Relaxed structures from a DFT study of interstitial Li at the Si core of the basal 90° Shockley partial in SiC (P63mc)

They can include metastable forms and reference structures, such as a clean host or a free molecule. Learned potentials proposed many of the starting structures, and made any amorphous part.

The defect in the dipole's cell (C448LiSi448, charge -3, net moment 2 μB), relaxed in r2SCAN:
897
Lattice="19.5304 -20.1947 -1.4829 17.7455 20.1947 1.5496 0 0 12.3107" pbc="T T T"
C 7.014 -2.981 -0.082
Si 5.335 -2.252 -0.091
C 19.113 -17.97 0.004
Si 20.908 -17.349 -0.008
C 20.989 -15.452 0.007
C 15.697 -15.425 0.021
Si 17.466 -14.807 0.018
Si 22.781 -14.831 0.006
C 17.503 -12.91 0.027
C 22.817 -12.922 0.025
Si 15.738 -12.282 0.03
Si 21.043 -12.29 0.026
Si 26.39 -12.314 0.043
C 10.429 -10.421 0.03
C 15.737 -10.4 0.039
C 21.052 -10.393 0.038
C 26.401 -10.394 0.046
Si 13.962 -9.786 0.04
Si 19.271 -9.765 0.041
Si 24.621 -9.746 0.042
C 8.648 -7.957 0.006
C 24.616 -7.829 0.048
Si 10.419 -7.362 0.038
Si 26.402 -7.169 0.049
C 31.819 -5.318 0.046
Si 6.937 -4.853 -0.03
Si 22.727 -4.709 0.047
Si 28.189 -4.558 0.047
C 22.581 -2.821 0.038
C 33.75 -2.814 0.031
C 28.183 -2.59 0.04
Si 26.254 -2.072 0.003
Si 31.978 -2.139 0.035
C 25.792 -0.209 0.037
C 13.939 -7.905 0.051
C 19.246 -7.869 0.052
C 29.975 -7.822 0.053
Si 15.693 -7.264 0.055
Si 21.018 -7.237 0.05
C 10.411 -5.512 0.058
C 15.64 -5.38 0.072
C 20.957 -5.349 0.058
C 26.385 -5.25 0.051
Si 12.137 -4.822 0.076
Si 17.387 -4.731 0.068
C 12.083 -2.939 0.118
C 17.269 -2.839 0.081
Si 10.32 -2.407 0.145
Si 15.475 -2.221 0.1
Si 20.765 -2.19 0.058
C 15.249 -0.336 0.123
C 20.552 -0.308 0.069
Si 18.756 0.319 0.083
Si 13.423 0.275 0.177
C 9.907 -0.576 0.432
C 8.307 -0.556 1.105
Si 7.891 -2.387 1.443
C 2.935 -0.319 1.441
Si 4.762 0.292 1.387
C 4.942 2.184 1.446
Si 6.784 2.761 1.445
Si 18.25 -17.336 1.546
C 23.661 -15.471 1.541
Si 20.113 -14.816 1.55
Si 7.768 -7.354 1.539
C 7.78 -5.498 1.523
C 4.441 -2.879 1.46
Si 2.718 -2.213 1.47
Si 36.694 0.332 1.548
C 6.822 4.675 1.496
C 12.207 9.778 1.55
Si 10.43 10.443 1.542
C 15.803 12.307 1.538
C 21.101 12.28 1.537
Si 17.586 12.931 1.535
Si 22.874 12.884 1.538
Si 12.244 12.979 1.536
C 17.649 14.821 1.521
C 22.911 14.76 1.518
Si 14.104 15.488 1.524
Si 19.439 15.451 1.513
C 19.562 17.346 1.488
Si 17.818 17.996 1.499
C 18.335 -15.442 1.554
Si 14.836 -14.783 1.562
C 14.861 -12.895 1.568
C 20.154 -12.914 1.563
C 25.49 -12.944 1.575
Si 13.092 -12.28 1.57
Si 18.384 -12.288 1.567
Si 23.714 -12.297 1.568
C 13.089 -10.41 1.577
C 18.388 -10.398 1.578
C 23.726 -10.389 1.578
Si 11.313 -9.814 1.572
Si 16.612 -9.77 1.581
Si 21.943 -9.757 1.579
Si 27.293 -9.742 1.587
C 11.301 -7.95 1.577
C 16.585 -7.879 1.592
C 21.926 -7.853 1.588
C 27.298 -7.814 1.588
Si 13.052 -7.303 1.591
Si 18.348 -7.248 1.593
Si 23.707 -7.208 1.588
Si 29.083 -7.16 1.591
C 13.017 -5.429 1.612
C 18.288 -5.361 1.604
C 23.659 -5.308 1.593
C 29.098 -5.231 1.587
Si 9.542 -4.919 1.598
Si 14.748 -4.756 1.615
Si 20.046 -4.72 1.6
Si 30.932 -4.651 1.584
Si 25.447 -4.639 1.591
C 14.648 -2.863 1.638
C 19.919 -2.827 1.607
C 31.014 -2.761 1.577
C 25.341 -2.749 1.593
Si 18.114 -2.204 1.619
Si 23.372 -2.229 1.597
Si 34.679 -2.183 1.567
Si 29.226 -2.014 1.579
Li 25.057 -0.864 1.596
C 17.905 -0.32 1.626
C 23.191 -0.299 1.599
C 34.902 -0.292 1.56
C 29.688 -0.186 1.569
Si 21.403 0.329 1.605
Si 31.435 0.38 1.569
Si 26.774 0.563 1.595
C 10.511 2.082 1.641
C 15.933 2.2 1.624
C 21.244 2.223 1.597
C 31.602 2.276 1.571
C 26.44 2.405 1.585
Si 12.301 2.765 1.632
Si 17.697 2.834 1.607
Si 22.987 2.872 1.59
Si 33.366 2.877 1.566
Si 28.182 3.015 1.576
C 12.237 4.67 1.592
C 17.613 4.724 1.588
C 22.919 4.758 1.58
C 28.185 4.874 1.576
Si 8.628 5.282 1.556
Si 14.019 5.328 1.588
Si 19.38 5.361 1.582
Si 24.671 5.417 1.578
Si 29.954 5.443 1.576
C 8.637 7.219 1.55
C 13.991 7.238 1.569
C 19.339 7.255 1.569
C 24.643 7.294 1.573
C 29.958 7.319 1.58
Si 12.203 7.865 1.563
Si 17.559 7.877 1.567
Si 22.872 7.887 1.568
Si 28.181 7.91 1.578
C 17.551 9.768 1.554
C 22.857 9.762 1.558
Si 15.777 10.406 1.551
Si 21.091 10.393 1.553
Si 26.398 10.373 1.566
C 9.559 -3.089 1.657
Si 12.865 -2.262 1.665
C 12.578 -0.381 1.742
Si 16.098 0.306 1.651
Si 10.704 0.181 1.877
Si 7.487 0.21 2.753
C 5.616 -0.362 2.898
Si 6.937 -4.853 3.048
C 7.014 -2.981 2.996
Si 5.335 -2.252 2.987
Si 2.078 0.321 2.99
C 7.689 2.105 2.975
C 2.247 2.212 3.009
Si 4.058 2.825 2.994
Si 5.932 5.331 3.037
Si 22.073 15.421 3.049
C 16.906 17.36 3.043
C 19.113 -17.97 3.082
Si 20.908 -17.349 3.07
C 20.989 -15.452 3.085
C 15.697 -15.425 3.099
Si 17.466 -14.807 3.096
Si 22.781 -14.831 3.084
C 17.503 -12.91 3.105
C 22.817 -12.922 3.102
Si 15.737 -12.283 3.109
Si 21.043 -12.29 3.104
Si 26.39 -12.314 3.12
C 10.429 -10.422 3.108
C 15.736 -10.4 3.118
C 21.053 -10.393 3.116
C 26.401 -10.394 3.124
Si 13.962 -9.786 3.118
Si 19.271 -9.765 3.119
Si 24.621 -9.746 3.119
C 8.648 -7.957 3.084
C 13.939 -7.905 3.129
C 19.246 -7.869 3.129
C 24.616 -7.829 3.126
C 29.975 -7.822 3.131
Si 10.419 -7.362 3.115
Si 15.693 -7.264 3.133
Si 21.018 -7.237 3.129
Si 26.402 -7.169 3.127
C 10.411 -5.512 3.136
C 15.64 -5.38 3.15
C 20.957 -5.349 3.138
C 31.819 -5.318 3.124
C 26.385 -5.25 3.129
Si 17.387 -4.731 3.147
Si 22.727 -4.709 3.143
Si 28.189 -4.558 3.127
C 33.75 -2.814 3.109
C 28.184 -2.591 3.126
Si 31.978 -2.139 3.114
C 20.552 -0.308 3.146
C 32.275 -0.262 3.108
Si 34.052 0.346 3.102
Si 28.808 0.531 3.103
C 18.598 2.213 3.147
C 34.218 2.239 3.104
C 23.857 2.266 3.132
C 29.021 2.405 3.114
Si 9.541 2.689 3.135
Si 20.354 2.846 3.136
Si 25.584 2.95 3.128
Si 30.771 2.933 3.111
C 9.53 4.626 3.111
C 14.934 4.708 3.131
C 20.273 4.734 3.122
C 25.546 4.824 3.119
C 30.821 4.817 3.113
Si 11.318 5.295 3.122
Si 16.708 5.351 3.124
Si 22.033 5.376 3.118
Si 27.306 5.454 3.117
C 11.311 7.22 3.104
C 16.671 7.25 3.108
C 21.995 7.264 3.108
C 27.295 7.322 3.116
Si 9.53 7.866 3.09
Si 14.884 7.871 3.106
Si 20.221 7.879 3.106
Si 25.522 7.902 3.112
C 9.538 9.79 3.081
C 14.883 9.77 3.092
C 20.208 9.764 3.094
C 25.511 9.767 3.105
Si 13.105 10.418 3.087
Si 18.44 10.401 3.09
Si 23.74 10.38 3.096
C 13.129 12.327 3.077
C 18.46 12.296 3.076
C 23.74 12.255 3.081
Si 14.922 12.946 3.075
Si 20.236 12.916 3.073
C 14.982 14.838 3.064
C 20.293 14.804 3.055
Si 16.783 15.465 3.058
Si 12.137 -4.822 3.154
C 12.083 -2.939 3.196
C 17.269 -2.839 3.16
C 22.581 -2.821 3.158
Si 10.32 -2.407 3.223
Si 15.475 -2.221 3.178
Si 20.766 -2.19 3.152
Si 26.255 -2.073 3.18
C 15.249 -0.336 3.2
C 25.795 -0.209 3.156
Si 18.756 0.319 3.158
Si 24.011 0.392 3.189
C 13.243 2.168 3.182
Si 15.014 2.815 3.16
Si 13.423 0.275 3.254
C 9.907 -0.576 3.51
C 8.307 -0.556 4.182
C 4.441 -2.879 4.538
Si 7.891 -2.387 4.52
Si 2.719 -2.213 4.548
C 2.935 -0.319 4.518
Si 4.762 0.292 4.464
C 4.942 2.184 4.524
Si 6.784 2.761 4.522
Si 18.249 -17.336 4.624
C 23.661 -15.471 4.619
C 18.335 -15.442 4.632
Si 14.833 -14.785 4.64
Si 20.113 -14.816 4.628
C 14.86 -12.897 4.646
C 20.154 -12.914 4.64
Si 13.091 -12.282 4.648
Si 18.384 -12.288 4.645
Si 23.714 -12.296 4.645
Si 11.313 -9.815 4.65
Si 7.768 -7.355 4.617
C 7.78 -5.498 4.601
Si 34.678 -2.183 4.645
C 34.902 -0.293 4.639
C 29.674 -0.184 4.646
Si 36.694 0.332 4.626
Si 31.428 0.38 4.646
C 31.6 2.275 4.649
Si 33.364 2.876 4.645
C 6.822 4.675 4.573
Si 8.628 5.282 4.634
C 8.637 7.219 4.628
C 13.991 7.238 4.647
C 19.339 7.255 4.646
Si 12.203 7.865 4.641
Si 17.559 7.877 4.645
Si 22.872 7.887 4.646
C 12.207 9.778 4.627
C 17.551 9.768 4.632
C 22.857 9.762 4.636
Si 10.43 10.443 4.62
Si 15.777 10.406 4.628
Si 21.091 10.393 4.63
Si 26.398 10.372 4.644
C 15.803 12.307 4.616
C 21.101 12.28 4.615
Si 17.586 12.931 4.613
Si 22.874 12.884 4.615
Si 12.244 12.979 4.614
C 17.649 14.821 4.599
C 22.911 14.76 4.595
Si 14.104 15.488 4.602
Si 19.439 15.451 4.591
C 19.562 17.346 4.566
Si 17.818 17.996 4.577
C 18.018 19.89 4.565
C 25.49 -12.944 4.653
C 13.088 -10.411 4.654
C 18.389 -10.397 4.656
C 23.727 -10.389 4.656
Si 16.612 -9.77 4.658
Si 21.943 -9.757 4.657
Si 27.293 -9.741 4.665
C 11.301 -7.95 4.655
C 16.586 -7.879 4.67
C 21.927 -7.854 4.666
C 27.298 -7.814 4.666
Si 13.052 -7.303 4.669
Si 18.348 -7.247 4.671
Si 23.707 -7.21 4.667
Si 29.082 -7.159 4.669
C 13.017 -5.429 4.689
C 18.288 -5.36 4.682
C 23.662 -5.315 4.674
C 29.097 -5.23 4.666
Si 9.542 -4.919 4.676
Si 14.748 -4.756 4.693
Si 20.046 -4.718 4.68
Si 25.446 -4.64 4.673
Si 30.931 -4.65 4.663
C 9.559 -3.089 4.735
C 14.648 -2.863 4.716
C 19.916 -2.827 4.69
C 25.341 -2.752 4.68
C 31.014 -2.759 4.656
Si 12.864 -2.262 4.743
Si 18.114 -2.204 4.699
Si 23.48 -2.15 4.68
Si 29.224 -2.014 4.663
C 17.905 -0.319 4.702
C 23.166 -0.283 4.689
Si 16.098 0.306 4.728
Si 21.391 0.334 4.687
Si 26.671 0.504 4.705
C 10.511 2.083 4.718
C 15.933 2.2 4.702
C 21.239 2.228 4.675
C 26.432 2.381 4.664
Si 12.301 2.765 4.71
Si 17.696 2.834 4.685
Si 22.985 2.875 4.674
Si 28.172 2.998 4.655
C 12.237 4.67 4.669
C 17.612 4.724 4.665
C 22.918 4.76 4.659
C 28.181 4.863 4.654
Si 14.019 5.328 4.666
Si 19.38 5.361 4.659
Si 24.671 5.418 4.657
Si 29.95 5.438 4.653
C 24.642 7.295 4.651
C 29.956 7.315 4.657
Si 28.18 7.91 4.656
C 12.578 -0.381 4.82
Si 10.704 0.181 4.955
Si 7.487 0.21 5.831
C 5.616 -0.361 5.976
Si 20.908 -17.349 6.147
Si 6.937 -4.853 6.125
C 7.014 -2.981 6.074
Si 5.336 -2.252 6.064
Si 2.078 0.321 6.068
C 7.689 2.105 6.052
C 2.247 2.212 6.086
Si 4.058 2.825 6.071
Si 5.932 5.331 6.114
C 14.982 14.838 6.142
C 20.293 14.804 6.133
Si 22.073 15.421 6.127
Si 16.783 15.465 6.136
C 16.906 17.36 6.12
C 19.113 -17.97 6.159
C 20.989 -15.452 6.163
C 15.696 -15.426 6.177
Si 17.465 -14.807 6.173
Si 22.781 -14.831 6.161
C 17.502 -12.91 6.182
C 22.817 -12.922 6.18
Si 15.737 -12.283 6.186
Si 21.043 -12.29 6.182
Si 26.39 -12.314 6.198
C 10.429 -10.422 6.186
C 15.736 -10.4 6.195
C 21.053 -10.393 6.193
C 26.401 -10.394 6.201
Si 13.962 -9.786 6.195
Si 19.272 -9.764 6.196
Si 24.621 -9.746 6.198
C 8.648 -7.957 6.162
C 13.939 -7.905 6.206
C 19.248 -7.867 6.207
C 24.617 -7.83 6.204
C 29.975 -7.822 6.209
Si 10.419 -7.362 6.193
Si 15.693 -7.264 6.211
Si 21.021 -7.233 6.207
Si 26.403 -7.168 6.206
C 10.411 -5.512 6.213
C 15.64 -5.379 6.227
C 20.963 -5.342 6.215
C 26.385 -5.253 6.208
C 31.819 -5.318 6.202
Si 12.137 -4.822 6.232
Si 17.387 -4.731 6.225
Si 22.735 -4.691 6.213
Si 28.184 -4.55 6.204
C 17.268 -2.839 6.238
C 22.608 -2.802 6.215
C 33.75 -2.814 6.187
C 28.174 -2.584 6.2
Si 20.784 -2.187 6.223
Si 31.977 -2.14 6.192
Si 26.21 -2.044 6.218
C 20.544 -0.307 6.225
C 32.27 -0.262 6.185
C 25.764 -0.225 6.218
Si 18.753 0.319 6.237
Si 34.049 0.345 6.179
Si 24.022 0.359 6.224
Si 28.784 0.522 6.182
C 18.596 2.213 6.225
C 34.217 2.238 6.181
C 23.856 2.256 6.207
C 29.013 2.395 6.191
Si 9.541 2.689 6.213
Si 15.014 2.815 6.238
Si 20.352 2.848 6.214
Si 25.577 2.945 6.203
Si 30.764 2.928 6.189
C 9.53 4.626 6.189
C 14.934 4.708 6.209
C 20.272 4.736 6.2
C 25.545 4.821 6.196
C 30.818 4.813 6.191
Si 11.318 5.295 6.2
Si 16.708 5.351 6.202
Si 22.032 5.376 6.197
Si 27.304 5.45 6.194
C 11.311 7.22 6.181
C 16.671 7.25 6.186
C 21.994 7.265 6.186
C 27.295 7.319 6.194
Si 9.53 7.866 6.168
Si 14.884 7.871 6.183
Si 20.221 7.879 6.183
Si 25.522 7.901 6.189
C 9.538 9.79 6.158
C 14.883 9.77 6.169
C 20.208 9.764 6.171
C 25.511 9.767 6.183
Si 13.105 10.418 6.165
Si 18.44 10.401 6.168
Si 23.74 10.38 6.174
C 13.129 12.327 6.155
C 18.46 12.296 6.154
C 23.74 12.255 6.159
Si 14.922 12.946 6.153
Si 20.236 12.916 6.151
C 12.083 -2.939 6.273
Si 10.32 -2.407 6.301
Si 15.475 -2.221 6.256
C 15.249 -0.336 6.278
Si 13.423 0.275 6.332
C 13.243 2.168 6.259
C 9.907 -0.576 6.587
C 8.307 -0.556 7.26
Si 4.763 0.292 7.542
C 4.441 -2.879 7.615
Si 7.891 -2.387 7.598
Si 2.719 -2.213 7.625
C 2.936 -0.319 7.596
C 4.942 2.184 7.602
Si 6.784 2.761 7.6
C 19.562 17.346 7.644
C 18.018 19.89 7.643
Si 18.249 -17.336 7.701
C 23.661 -15.471 7.696
C 18.335 -15.442 7.709
Si 14.833 -14.785 7.717
Si 20.113 -14.816 7.705
C 14.86 -12.897 7.724
C 20.154 -12.914 7.718
C 25.49 -12.944 7.73
Si 13.091 -12.282 7.725
Si 18.384 -12.288 7.722
Si 23.714 -12.297 7.723
C 13.088 -10.411 7.731
C 18.389 -10.397 7.733
C 23.726 -10.39 7.733
Si 11.313 -9.815 7.727
Si 16.612 -9.77 7.736
Si 21.943 -9.756 7.734
Si 27.293 -9.742 7.743
C 11.301 -7.95 7.733
C 16.586 -7.879 7.747
C 21.927 -7.853 7.743
C 27.299 -7.816 7.744
Si 7.768 -7.355 7.694
Si 13.052 -7.303 7.746
Si 18.349 -7.246 7.748
Si 23.707 -7.207 7.743
Si 29.082 -7.158 7.746
C 7.78 -5.498 7.678
C 23.662 -5.312 7.748
C 29.096 -5.229 7.743
Si 25.446 -4.635 7.746
Si 30.93 -4.649 7.74
C 31.012 -2.759 7.732
C 25.339 -2.748 7.748
Si 34.678 -2.183 7.722
Si 29.216 -2.014 7.734
C 34.901 -0.293 7.716
C 29.668 -0.185 7.724
Si 36.693 0.332 7.703
Si 31.422 0.379 7.724
C 31.598 2.274 7.726
C 26.428 2.379 7.74
Si 22.987 2.868 7.745
Si 33.362 2.875 7.722
Si 28.167 2.994 7.732
C 6.822 4.675 7.651
C 12.237 4.67 7.747
C 17.612 4.724 7.743
C 22.918 4.758 7.736
C 28.18 4.86 7.732
Si 8.628 5.282 7.711
Si 14.019 5.328 7.743
Si 19.379 5.361 7.737
Si 24.67 5.416 7.734
Si 29.948 5.436 7.731
C 8.637 7.219 7.706
C 13.991 7.238 7.725
C 19.338 7.255 7.724
C 24.642 7.294 7.728
C 29.956 7.314 7.735
Si 12.203 7.865 7.719
Si 17.559 7.877 7.722
Si 22.872 7.887 7.724
Si 28.18 7.909 7.733
C 12.207 9.778 7.705
C 17.551 9.768 7.709
C 22.857 9.762 7.714
Si 10.43 10.443 7.698
Si 15.777 10.406 7.706
Si 21.091 10.393 7.708
Si 26.398 10.372 7.722
C 15.803 12.307 7.694
C 21.101 12.28 7.693
Si 17.586 12.931 7.69
Si 22.874 12.884 7.693
Si 12.244 12.98 7.692
C 17.649 14.821 7.676
C 22.911 14.76 7.673
Si 14.104 15.489 7.68
Si 19.439 15.451 7.668
Si 17.818 17.996 7.654
C 13.016 -5.429 7.767
C 18.29 -5.359 7.76
Si 9.542 -4.919 7.754
Si 14.748 -4.756 7.77
Si 20.049 -4.715 7.756
C 9.559 -3.089 7.812
C 14.647 -2.863 7.794
C 19.924 -2.825 7.762
Si 12.864 -2.262 7.82
Si 18.118 -2.203 7.774
Si 23.481 -2.147 7.752
C 17.903 -0.319 7.781
C 23.166 -0.281 7.754
Si 16.097 0.306 7.806
Si 21.394 0.333 7.76
Si 26.656 0.498 7.755
C 10.511 2.083 7.796
C 15.933 2.2 7.779
C 21.238 2.228 7.752
Si 12.301 2.764 7.787
Si 17.696 2.834 7.763
C 12.578 -0.381 7.898
Si 10.704 0.181 8.032
Si 7.487 0.21 8.909
Si 5.336 -2.252 9.142
C 5.616 -0.361 9.053
Si 2.078 0.321 9.145
C 7.689 2.105 9.13
Si 4.058 2.825 9.149
C 19.113 -17.97 9.237
Si 20.908 -17.349 9.225
C 20.989 -15.452 9.24
Si 22.781 -14.831 9.239
C 8.648 -7.957 9.239
Si 6.937 -4.853 9.203
C 7.014 -2.981 9.151
C 2.247 2.212 9.164
Si 5.932 5.331 9.192
Si 9.53 7.866 9.245
C 9.538 9.79 9.236
C 14.883 9.77 9.247
C 20.208 9.764 9.249
Si 13.105 10.418 9.242
Si 18.44 10.401 9.246
C 13.129 12.327 9.232
C 18.46 12.296 9.231
C 23.74 12.255 9.236
Si 14.922 12.946 9.23
Si 20.236 12.916 9.229
C 14.982 14.838 9.22
C 20.293 14.804 9.211
Si 22.073 15.421 9.205
Si 16.782 15.465 9.213
C 16.906 17.36 9.198
C 15.697 -15.425 9.254
Si 17.466 -14.807 9.25
C 17.503 -12.91 9.26
C 22.817 -12.922 9.258
Si 15.737 -12.283 9.263
Si 21.043 -12.29 9.259
Si 26.39 -12.314 9.276
C 10.429 -10.422 9.263
C 15.737 -10.4 9.272
C 21.053 -10.393 9.271
C 26.401 -10.394 9.279
Si 13.962 -9.786 9.272
Si 19.272 -9.764 9.274
Si 24.621 -9.746 9.274
C 13.939 -7.905 9.284
C 19.248 -7.867 9.285
C 24.617 -7.83 9.28
C 29.975 -7.822 9.286
Si 10.419 -7.362 9.271
Si 15.693 -7.264 9.288
Si 21.021 -7.233 9.283
Si 26.403 -7.168 9.282
C 10.411 -5.512 9.291
C 15.64 -5.379 9.305
C 20.963 -5.342 9.292
C 26.385 -5.253 9.283
C 31.819 -5.318 9.279
Si 12.137 -4.822 9.309
Si 17.387 -4.731 9.301
Si 22.735 -4.691 9.287
Si 28.184 -4.55 9.28
C 17.268 -2.839 9.313
C 22.608 -2.802 9.292
C 33.75 -2.814 9.264
C 28.174 -2.584 9.277
Si 15.475 -2.221 9.332
Si 20.784 -2.187 9.298
Si 31.977 -2.14 9.267
Si 26.21 -2.043 9.276
C 20.544 -0.306 9.3
C 32.27 -0.262 9.262
C 25.763 -0.225 9.287
Si 18.753 0.319 9.314
Si 34.049 0.346 9.256
Si 24.021 0.359 9.281
Si 28.782 0.522 9.264
C 13.243 2.168 9.337
C 18.596 2.213 9.302
C 34.217 2.238 9.258
C 23.855 2.256 9.283
C 29.013 2.395 9.269
Si 9.541 2.689 9.29
Si 15.014 2.815 9.316
Si 20.352 2.848 9.29
Si 25.577 2.945 9.277
Si 30.763 2.928 9.266
C 9.53 4.626 9.266
C 14.934 4.708 9.287
C 20.272 4.736 9.277
C 25.545 4.822 9.273
C 30.818 4.813 9.269
Si 11.319 5.295 9.277
Si 16.708 5.351 9.28
Si 22.032 5.376 9.272
Si 27.304 5.45 9.271
C 11.311 7.22 9.259
C 16.671 7.25 9.264
C 21.994 7.265 9.264
C 27.295 7.319 9.271
Si 14.884 7.871 9.261
Si 20.221 7.879 9.261
Si 25.522 7.901 9.266
C 25.511 9.767 9.26
Si 23.74 10.38 9.251
C 12.083 -2.939 9.351
Si 10.32 -2.407 9.378
C 15.249 -0.336 9.356
Si 13.424 0.275 9.41
C 9.907 -0.576 9.665
C 8.307 -0.556 10.338
Si 4.762 0.292 10.62
C 4.441 -2.879 10.693
Si 7.891 -2.387 10.676
Si 2.719 -2.213 10.703
C 2.935 -0.319 10.674
C 4.942 2.184 10.679
Si 6.784 2.761 10.678
C 6.822 4.675 10.729
Si 19.439 15.451 10.746
C 19.562 17.346 10.721
Si 17.818 17.996 10.732
C 18.018 19.89 10.72
Si 18.25 -17.336 10.779
C 23.661 -15.471 10.774
C 18.335 -15.442 10.787
Si 14.836 -14.783 10.794
Si 20.113 -14.816 10.783
C 14.861 -12.895 10.801
C 20.154 -12.914 10.796
C 25.49 -12.944 10.808
Si 13.092 -12.28 10.802
Si 18.384 -12.288 10.8
Si 23.714 -12.296 10.8
C 13.088 -10.41 10.809
C 18.389 -10.397 10.81
C 23.726 -10.389 10.811
Si 11.313 -9.814 10.804
Si 16.612 -9.77 10.813
Si 21.943 -9.757 10.811
Si 27.293 -9.741 10.821
C 11.301 -7.95 10.81
C 16.585 -7.879 10.825
C 21.926 -7.854 10.821
C 27.298 -7.814 10.822
Si 7.768 -7.354 10.772
Si 13.052 -7.303 10.824
Si 18.348 -7.247 10.825
Si 23.707 -7.21 10.819
Si 29.082 -7.159 10.823
C 7.78 -5.498 10.756
C 13.017 -5.429 10.844
C 18.288 -5.36 10.837
C 23.662 -5.315 10.823
C 29.097 -5.23 10.819
Si 9.542 -4.919 10.831
Si 14.748 -4.756 10.848
Si 20.046 -4.718 10.831
Si 25.446 -4.64 10.82
Si 30.931 -4.65 10.817
C 19.916 -2.826 10.834
C 25.34 -2.752 10.815
C 31.014 -2.759 10.809
Si 18.113 -2.204 10.849
Si 34.678 -2.183 10.8
Si 23.48 -2.15 10.825
Si 29.223 -2.014 10.806
C 23.165 -0.283 10.819
C 34.902 -0.293 10.792
C 29.673 -0.184 10.803
Si 21.39 0.334 10.833
Si 36.694 0.332 10.78
Si 31.427 0.38 10.802
Si 26.671 0.503 10.802
C 21.239 2.228 10.829
C 31.6 2.275 10.803
C 26.431 2.381 10.816
Si 17.696 2.834 10.841
Si 22.985 2.875 10.815
Si 33.364 2.876 10.799
Si 28.171 2.998 10.809
C 12.237 4.67 10.825
C 17.612 4.724 10.821
C 22.918 4.76 10.812
C 28.181 4.863 10.809
Si 8.628 5.282 10.789
Si 14.019 5.328 10.821
Si 19.38 5.361 10.815
Si 24.671 5.418 10.81
Si 29.949 5.438 10.809
C 8.637 7.219 10.783
C 13.991 7.238 10.802
C 19.339 7.255 10.802
C 24.642 7.295 10.806
C 29.956 7.315 10.813
Si 12.203 7.865 10.796
Si 17.559 7.877 10.8
Si 22.872 7.887 10.801
Si 28.18 7.91 10.81
C 12.207 9.778 10.783
C 17.551 9.768 10.787
C 22.857 9.762 10.791
Si 10.43 10.443 10.775
Si 15.777 10.406 10.784
Si 21.091 10.393 10.786
Si 26.398 10.372 10.799
C 15.803 12.307 10.771
C 21.101 12.28 10.771
Si 17.586 12.931 10.768
Si 22.874 12.884 10.771
Si 12.244 12.98 10.769
C 17.649 14.821 10.754
C 22.911 14.76 10.751
Si 14.103 15.489 10.757
C 9.559 -3.089 10.89
C 14.648 -2.863 10.871
Si 12.864 -2.262 10.898
C 17.905 -0.319 10.859
Si 16.098 0.306 10.884
C 10.511 2.083 10.874
C 15.933 2.2 10.857
Si 12.301 2.765 10.865
C 12.578 -0.381 10.975
Si 10.704 0.181 11.11
Si 7.487 0.21 11.986
C 5.616 -0.362 12.131
Si 2.078 0.321 12.223
C 7.689 2.105 12.208
C 2.247 2.212 12.241
Si 4.058 2.825 12.227
C 32.275 -0.262 12.339
Si 34.052 0.346 12.333
Si 24.01 0.392 12.315
Si 28.804 0.53 12.344
C 34.218 2.239 12.336
C 29.02 2.405 12.347
Si 30.77 2.933 12.343
C 9.53 4.626 12.344
C 25.546 4.824 12.35
C 30.821 4.817 12.346
Si 5.932 5.331 12.27
Si 27.306 5.454 12.348
C 11.311 7.22 12.337
C 16.671 7.25 12.341
C 21.995 7.264 12.342
C 27.295 7.322 12.349
Si 9.53 7.866 12.323
Si 14.884 7.871 12.339
Si 20.221 7.879 12.339
Si 25.522 7.902 12.344
C 9.538 9.79 12.313
C 14.883 9.77 12.325
C 20.208 9.764 12.327
C 25.511 9.767 12.338
Si 13.105 10.418 12.32
Si 18.44 10.401 12.323
Si 23.74 10.38 12.329
C 13.129 12.327 12.31
C 18.46 12.296 12.309
C 23.74 12.255 12.314
Si 14.922 12.946 12.308
Si 20.236 12.916 12.306
C 14.982 14.838 12.297
C 20.293 14.804 12.288
Si 22.073 15.421 12.282
Si 16.783 15.465 12.291
C 16.906 17.36 12.276
C 13.243 2.168 12.415
C 18.598 2.213 12.381
C 23.856 2.267 12.358
Si 9.541 2.689 12.368
Si 15.014 2.815 12.394
Si 20.354 2.846 12.368
Si 25.584 2.95 12.352
C 14.934 4.708 12.364
C 20.273 4.734 12.356
Si 11.318 5.295 12.355
Si 16.708 5.351 12.357
Si 22.033 5.376 12.351
C 18.018 19.89 13.798
